Calculated properties

r2SCAN with half a core hole gives an O atom (neighbours Ga at 1.80 Å (which has 4 O), Ga at 1.92 Å (5 O), In at 2.05 Å (6 O); 3.41 Å from the defect) at an O vacancy (charge +2; the missing O was bonded to 2 Ga and 1 Zn; nearest metals Ga at 2.3 Å, Zn at 2.6 Å, Ga at 3.0 Å, Ga at 3.4 Å and Zn at 3.4 Å) in InGaZnO4 (amorphous) (1 eV broadening, energy scale calibrated to ZnO's measured peak) (remark: such values missed their lab check; a learned potential made the glass) a X-ray absorption onset E_onset at the O K edge (0.25 Mb criterion) of 532.49 eV, an O K-edge XAS centroid (528–548 eV) of 539.49 eV, an energy of the 1st of 2 peaks in the oxygen K-edge X-ray absorption spectrum of 534.7 eV and an O K-edge NEXAFS peak energy (2nd peak out of 2) of 539.2 eV.